Computed values

Q: What does r²SCAN give for La2YScS4 (space group P2/m)?
A: The bulk modulus B is 91 GPa.

Task: estimate the r²SCAN result for In1 Pd4 Pt2 (space group C2/m).
Answer: elastic modulus c<sub>46</sub> 5.9 GPa

Q: What does r²SCAN give for Ac1 Al2 Sc1 Zn2 (space group P-3m1)?
A: The mean Bader basin volume V<sub>Bader</sub> of Ac is 29.6 Å³, the mean Bader basin volume V<sub>Bader</sub> of Sc is 12.1 Å³, the mean Bader basin volume V<sub>Bader</sub> of Zn is 25.1 Å³ and the mean Bader basin volume V<sub>Bader</sub> of Al is 19.7 Å³.

Q: What does r2SCAN+rVV10 give for Bi1 Tm1 (space group Fm-3m)?
A: The interband part of Im ε(ω) at a photon energy of 0.5 eV is 9.1, the interband part of Im ε(ω) at a photon energy of 0.75 eV is 2.5, the interband part of Im ε(ω) at a photon energy of 1 eV is 3.4, the interband part of Im ε(ω) at a photon energy of 1.25 eV is 15, the interband part of Im ε(ω) at a photon energy of 1.5 eV is 15 and the interband part of Im ε(ω) at a photon energy of 2 eV is 14.

Q: What does r²SCAN give for Al1 Cu2 Ga1 O4 (space group P-3m1)?
A: The average electron effective mass is 0.59 m_0.

Q: What does r²SCAN give for Eu1 O6 Sb1 Ti1 (space group P312)?
A: The in-plane electron effective mass m*<sub>ab</sub> is 10 m_0 and the electron effective mass along the c axis is 11 m_0.

Q: What does r2SCAN+rVV10 give for F2 O1 Pt1 (space group Pca2<sub>1</sub>) (remark: elastically unstable)?
A: The theoretical density is 9.15 g/cm^3.

Task: estimate the r2SCAN+U result for Br8 Ce1 K1 Pb2 (space group P2/m).
Answer: electron effective mass m<sub>n</sub>* (density of states) 12 m_0, 300 K effective density of conduction-band states N<sub>C</sub> 9.8e+20 cm^-3, energy separation to the next conduction band of the same spin 0.00 eV, energy of the opposite-spin conduction band minimum above the CBM 0.64 eV, effective hole mass for density of states calculations 19 m_0 and effective density of states in the valence band at room temperature 2.1e+21 cm^-3